{"compound": "cluster of 4 magnesium atoms on hydroxylated monoclinic HfO2(-111) with 2.3 terminal OH per nm² and 2.3 bridging OH per nm²", "system": "lowest heaped or upright form", "method": "r2SCAN+rVV10", "remark": "may include a change of the surface itself", "shortest Mg-Mg distance within the cluster [Å]": 2.85, "shortest distance to a surface O atom [Å]": 1.96, "net Hirshfeld spin moment on the cluster [μB]": 0.0, "adhesion energy against the free cluster frozen in this shape (positive if bound) [eV]": 4.04}
{"compound": "Mg_3 adsorbed on the (2×1) O/Mo(110) surface with 0.50 ML O in triply coordinated sites", "system": "lowest form found, including any reaction with the surface", "method": "r2SCAN+rVV10", "remark": "it reacts with the surface, and a lower structure may well be missing", "shortest Mg-Mg distance within the cluster [Å]": 2.80, "shortest distance to a surface O atom [Å]": 1.92, "net Bader charge on the cluster [e]": 5.12, "net Hirshfeld spin moment on the cluster [μB]": 0.0, "adhesion energy against the free cluster frozen in this shape (positive if bound) [eV]": 7.27}